DFT results

[DFT-r2SCAN] tetragonal YPd9In2 intermetallic (P4/mmm, tetragonal), copper substitutional on palladium (Cu_{Pd}) (site 4 of 4), 1 in 18: unit-cell edge length a = 4.020 angstrom, cell parameter along the c axis = 12.10 angstrom, mean dopant-site bond length (CN = 12) = 2.837 angstrom, ΔV/V (per-atom volumes) = -0.621 %
[sX-LDA] (100) tetragonal Cd2HgS2Te surface (I-4m2, tetragonal), 10.8 Å film: calculated bandgap energy = 1.21 eV
[DFT-HSE06] cubic CuBC4N4 (copper(I) tetracyanoborate) (P-43m, cubic), niobium substitutional on copper (Nb_{Cu}), 1 in 4 (remark: doubtful: two programs disagree under PBEsol): substitution energy = 1.50 eV
[MS-B86bl] orthorhombic SrZn3 intermetallic (Pmmn, orthorhombic), magnesium substitutional on zinc (Mg_{Zn}) (site 1 of 2), 16.7% Mg: D(E) averaged from about 0.4 eV below to about 0.4 eV above EF = 0.502 states/eV per atom
[r2SCAN+SOC] monoclinic BeCdHgTe3 (beryllium cadmium mercury telluride) (Cm, monoclinic), neutral mercury monovacancy (V_{Hg}), 36-atom cell, from the pure elements (remark: doubtful: it includes the strain energy of another functional's geometry): ΔEf = 1.61 eV
[DFT-r2SCAN] rhombohedral Sc4IrCu2In intermetallic (R-3m, rhombohedral), (11-20) slab, 4.6 Å film: mean nearest-neighbour distance = 2.666 angstrom, vertical distance between the film's topmost and bottommost nuclei = 2.787 angstrom, minimum interatomic distance = 2.589 angstrom
[DFT-HSE06] (100) monoclinic Cs5F4Cl surface (C2/m, monoclinic), 12.5 Å film: calculated smallest direct gap = 4.879 eV
[DFT-PBEsol] Ag4Al7 (P1), neutral N interstitial, 33-atom cell: D(E) averaged from about 0.4 eV below to about 0.4 eV above EF = 0.310 states/eV per atom
[EAM (force field)] orthorhombic MoPt5 intermetallic (Cmmm, orthorhombic), (010) slab, 11.8 Å film: specific surface energy = 2.12 J/m2
[DFT-r2SCAN] orthorhombic Ba2Au3Si (barium gold silicide) (Pmm2, orthorhombic), neutral gold monovacancy (V_{Au}) (next to 2 Si), 24-atom cell: largest atomic shift in the host crystal = 0.118 angstrom
[DFT-r2SCAN] Mn3Ir2Se8 (C2/m) (remark: not the ground state): E_f = -0.53 eV/atom
[DFT (LDA)] rhombohedral Mn3Ga4 intermetallic (R-3m, rhombohedral): D(E) averaged from about 0.4 eV below to about 0.4 eV above EF = 0.569 states/eV per atom, spin polarization near the Fermi level = -46.38 %, largest local magnetic moment (spin contribution) = 2.698 Bohr magnetons
[DFT-r2SCAN] orthorhombic Sr2AuGe3 (strontium gold germanide) (Fmmm, orthorhombic), zinc substitutional on gold (Zn_{Au}), 1 in 4: unit-cell edge length a = 8.659 angstrom, lattice parameter b = 9.316 angstrom, cell parameter along the c axis = 14.87 angstrom, mean dopant-site bond length (CN = 3) = 2.450 angstrom, ΔV/V (per-atom volumes) = -0.220 %
[DFT-r2SCAN] NbIr3 (Pm-3m), Co substituting for Ir, 4.17% Co: unit-cell edge length a = 3.890 angstrom, mean dopant-site bond length (CN = 12) = 2.725 angstrom, ΔV/V (per-atom volumes) = -0.703 %
[DFT-PBEsol] triclinic Co2Sn13 intermetallic (P-1, triclinic), germanium substitutional on tin (Ge_{Sn}) (site 1 of 7), 1 in 26: D(E) averaged from about 0.4 eV below to about 0.4 eV above EF = 0.431 states/eV per atom
[DFT-HSE06] MgCd4Se5 (I-4), Br substituting for Se (next to 4 Cd), 1 in 15: calculated maximum gap around the Fermi energy = 1.772 eV, calculated E_LUMO − E_HOMO = 0.000 eV